Computed values

the Pd₈Au₂Al (511̄) surface (C2/m) was studied in DFT (r2SCAN), where its surface energy equals 1.41 J m⁻².
the La₃₂SiN₃₁ (100) surface (Pm3̄m) was studied in DFT (r2SCAN), where its surface energy equals 0.57 J m⁻².
the BaHgO₂ (112̄0) surface (R3̄m) was studied in DFT (r2SCAN), where its surface energy equals 0.43 J m⁻².
the ScRuSn (112̄1) surface (P6̄2m) was studied in DFT (r2SCAN), where its surface energy equals 1.35 J m⁻².